Computed values

With r²SCAN, we obtain for Ge-doped cubic SrTiO3 (Pm-3m) with 3.7% of the Ti sites substituted (6.2×10²⁰ cm⁻³) (periodic array of neutral dopants, at the undoped r2SCAN lattice, site symmetry m-3m) (remark: not checked against measurements) an average distance from Ge to its nearest neighbors of 1.911 Å, a Ge off-centering distance of 0.00 Å and a mean radius R1 of the replaced atom's first coordination shell in the dopant-free host of 1.953 Å. With r²SCAN, we obtain for AlAs (F-43m) with Ge on 3.12% of the As sites (6.8×10²⁰ cm⁻³) (periodic array of neutral dopants, at the undoped r2SCAN lattice, site symmetry -43m) (remark: not checked against measurements) an average distance from Ge to its nearest neighbors of 2.442 Å, a Ge off-centering distance of 0.00 Å and a mean radius R1 of the replaced atom's first coordination shell in the dopant-free host of 2.459 Å. Calculations on the P-4m2 phase of InAlP2 with germanium substituted for 3.12% of its aluminum atoms (3.4×10²⁰ dopants per cm³) (long-range-ordered alloy, periodic impurities in the neutral charge state, lattice vectors from r2SCAN before doping, defect point group -42m) with r²SCAN (remark: not checked against measurements) yield an average distance from Ge to its nearest neighbors of 2.458 Å, a Ge off-centering distance of 0.00 Å, a total moment μ_tot per dopant of 0.91 Bohr magnetons and a mean radius R1 of the replaced atom's first coordination shell in the dopant-free host of 2.389 Å.